Calculated properties

Cu (No. 225), Al randomly substituted for Cu, 5.8 for every 100 atomic sites of the perfect crystal
functional: DFT (PBEsol)
shortest Al–Al distance: 2.70 Å
minimum Al–Cu nearest-neighbor distance: 2.46 Å
shortest Cu–Cu distance: 2.49 Å

amorphous SiO2 surface bearing 4.1 OH groups per nm², reaction Mo(CO)6 → Mo(CO)5* + CO at a full inhibitor layer of butyl(dimethylamino)dimethylsilane (bound by SiMe2(nBu)(NMe2) + H* → SiC6H15* + C2H7N; 2.1 per nm²), 1.45 nm² periodic slab model
functional: rev-vdW-DF2//r2SCAN+rVV10
remark: not checked against measurements; one patch of a glass that a learned potential made; the slab has a lower form
TS energy relative to separated reactants: 1.39 eV
transition-state energy relative to the adsorbed state: 1.78 eV
shift of the transition-state energy by the inhibitor, inhibited less uninhibited surface, each at its best site: 0.87 eV
reaction energy to the adsorbed products, relative to the separated reactants: 1.07 eV
ΔEr for non-interacting reactants going to non-interacting products: 1.08 eV

Na-Y co-doped wurtzite ZnO with 4.17% Na and 4.17% Y on the cation sites, fully relaxed Zn44Na2Y2O48 supercell, one special quasi-random structure
functional: r2SCAN+rVV10
remark: not checked against measurements
kt2 (electromechanical coupling): 12.7 %

Al (354) (No. 225), unreconstructed (111) vicinal
functional: DFT (PBEsol)
remark: not checked against measurements
work function: 4.17 eV
experiment: Al (α-Al, fcc, Fm-3m): work function = 4.28 eV

hydrogenated a-C containing 36 atom % H (C96H54 supercell), one N2 molecule, min.-energy site, 1 cell, d(center–nearest atom) = 2.86 Å in pristine glass, min. contact d(N···H) = 2.62 Å
functional: rev-vdW-DF2 on r2SCAN+rVV10 geometries
remark: not checked against measurements; the glass is a bond-switching model; for the intact gas, which may also react with the glass
gas insertion energy E_ins (w.r.t. the free gas, negative for binding): -0.35 eV

an isolated pair of neutral Mn and Ta atoms, lowest electronic state found, spin-unrestricted
functional: scalar-relativistic r2SCAN
⟨S**2⟩ at r = 0.7 Å: 2.00
⟨S**2⟩ at r = 0.8 Å: 0.00
⟨S**2⟩ at r = 0.9 Å: 0.00
⟨S**2⟩ at r = 1 Å: 0.00
⟨S**2⟩ at r = 1.1 Å: 0.17
⟨S**2⟩ at r = 1.2 Å: 0.22

amorphous InGaZnO4 capped with amorphous Al2O3, added N atom (bonded to 1 H at 1.01 Å, 1 Al at 1.82 Å, 1 Ga at 1.98 Å and 1 In at 2.21 Å; 0.7 Å into the amorphous InGaZnO4 from the interface) at an O vacancy with added NH (charge 0; 1.2 Å into the amorphous InGaZnO4 from the interface) in a stack
functional: r2SCAN ΔSCF on HSE06 geometries
remark: atoms' shifts narrowly missed their lab check; one small model of the interface
N 1s photoelectron binding energy Eb (from the a-InGaZnO4 valence-band top, scale anchored to one experimental line): 395.33 eV

bare, distorted (100) surface of cubic TaN, C atom (bonded to 2 C and O, and to Ta of the surface) of intact adsorbed acetylacetone (enol), coverage 0.65 × 10¹⁴ cm⁻²
functional: r2SCAN ΔSCF on r2SCAN+rVV10 geometries
remark: its lab check passed, but had no case like this; the thin slab distorts; the surface is metastable, as it has a lower form; the slab is probably too thin, so it may be 0.4 eV off; at best metastable, as a reacted form is lower
C 1s core-level binding energy relative to EF (calibrated against one experimental peak): 285.78 eV